DFT results

| crystal | system | functional | remark | result |
|---|---|---|---|---|
| gaseous TaCl2(NH2)3 | - | PBE0-D3(BJ) | - | electric dipole moment 1.15 D; orbital energy of the HOMO -7.65 eV; calculated HOMO–LUMO gap 5.24 eV; zero-point vibrational energy 208.3 kJ/mol; standard-state entropy at 298 K 411 J/(mol K); harmonic vibrational frequency of the most intense IR band 513 cm^-1 |
| the reaction Al(N(CH3)3)* → Al* + N(CH3)3* on Al-terminated RuAl(100) | - | optB88-vdW//rev-vdW-DF2 | the same calculation in rev-vdW-DF2 missed its lab check; only an estimate, as no saddle converged | activation barrier relative to the adsorbed reactant 0.18 eV |
| single gas-phase pair of neutral Ni and Ag atoms | ΔE = E$_{pair}$ − ΣE_atom, lowest electronic state identified | scalar-relativistic Hartree-Fock | not checked against measurements | interaction energy at a separation of 0.7 Å 591.5 eV; interaction energy at a separation of 0.8 Å 352.2 eV; interaction energy at a separation of 0.9 Å 220.9 eV; interaction energy at a separation of 1 Å 142.3 eV; interaction energy at a separation of 1.1 Å 92.57 eV; interaction energy at a separation of 1.2 Å 60.79 eV |
| neutral H loss channel in DEA to gaseous HCOCl leaving ClCO⁻ as a loosely bound complex | - | r2SCAN-D4//ωB97X-D3(BJ) | not checked against measurements | thermochemical reaction threshold ΔE(0 K) 0.74 eV |
| hydroxylated m-ZrO$_{2}$($\bar{1}$11) with 4.5 × 10¹⁴ bridging OH/cm² | reaction [C4H8O]H* + HfCl4 → [C4H8O]HfCl3* + HCl at a full inhibitor layer of butanal (bound by butanal + H* → C4H9O*; 3.0 per nm²), less one molecule per cell,, surface cell area 1.33 nm² | HSE06-D3(BJ)//r2SCAN+rVV10 | not checked against measurements; an unconfirmed saddle | transition-state energy relative to the separated reactants -0.65 eV; ΔE‡ (from the adsorbed state) 2.69 eV |
| (010) surface of fluorinated β-Ga$_{2}$O$_{3}$, 11.6 F atoms/nm² | ligand transfer F* + NbCl5 → Cl* + NbFCl4, which hands Cl to a top Ga atom (originally bonded to 3 F and 2 O), 1.37 nm² supercell | transition-state theory on r2SCAN+rVV10 | this method missed its lab check on barriers; a higher saddle may lie on the way; a lower path may exist; the products lie above the transition state; the surface is metastable, as it has a lower form | log10 of the rate constant (s⁻¹) from the adsorbed state at 150 °C 6.4; log10 of the rate constant (s⁻¹) from the adsorbed state at 250 °C 7.5; log10 of the rate constant (s⁻¹) from the adsorbed state at 350 °C 8.2 |
| c-diindium trioxide | Fe$_{\mathrm{i}}$ defect | DD-RSH-CAM | a lower state may be missing; this method missed its lab check on levels | emission linewidth at 300 K for hole capture by the +2 charge state 0.75 eV |
| gaseous BCl2(OH) | name: dichloro(hydroxy)borane | ωB97X-D3(BJ) | - | shortest centre–ligand B–Cl bond distance 1.748 angstrom; maximum centre-to-ligand B–Cl distance 1.764 angstrom; boron–oxygen distance 1.345 angstrom; angle subtended at B by two Cl atoms 120 °; narrowest Cl–B–O angle 119 °; widest angle at boron between B–Cl and B–O bonds 121 ° |
| amorphous Si$_{3}$N$_{4}$ with 4.3 NH$_{2}$ and 4.3 NH per nm², with adsorbed HfCl$_{4}$ | molecularly adsorbed at 0.86 per nm² | r2SCAN+rVV10 | one small patch, and a learned potential made the glass; the surface is metastable, as it has a lower form | shortest Hf(adsorbate)-N(surface) bond length 2.32 angstrom; d$_{min}$(H···Cl) for N-H···Cl hydrogen bonds donated by the surface 2.37 angstrom; largest change in d(Hf–Cl) from the free to the adsorbed molecule 0.151 angstrom |
| scission of chain-like *C6 into *CCCC and *C2 on the Al/Ni-terminated (110) facet of NiAl | chain-C6: a chain of bare carbon atoms | harmonic transition-state theory on optB88-vdW//rev-vdW-DF2 | the same calculation in rev-vdW-DF2 missed its lab check on barriers | 200 °C forward rate constant, log10(k/s⁻¹) -0.6; 300 °C forward rate constant, log10(k/s⁻¹) 1.5; 400 °C forward rate constant, log10(k/s⁻¹) 3.0; log10 of the reverse reaction rate per site in s⁻¹ at unit coverages and 300 °C 3.5 |
| the aqueous cleavage of the Si-O bond of Si-OH at a corner of the cage Si4O6, whose other corners bear H (a cluster model of SiO2) by H3PO4 | 3 further explicit waters, etchant at 1 mol/L, associative path | r2SCAN-D4/SMD//B3LYP-D4 | this method missed its lab check; the change with temperature is unreliable | base-10 logarithm of the per-bond Eyring rate in s⁻¹ at 80 °C and an etchant concentration of 1 mol L⁻¹ 4.0; base-10 logarithm of the per-bond Eyring rate in s⁻¹ at 160 °C and an etchant concentration of 1 mol L⁻¹ 3.7 |
| interstitial carbon near the 4H-SiC(1$\bar{1}$00)/SiO$_{2}$ interface | 0.1 Å into the amorphous SiO2 from interface 1, bonded to 1 C + 1 O + 1 Si at charge +2, bonded to 1 C + 3 Si at charge -2 | HSE06 | one site in one model; includes a wider rearrangement of the stack; this method missed its lab check | U_eff (q = +1) -0.18 eV; U_eff (q = 0) 2.05 eV; U_eff (q = -1) 0.55 eV |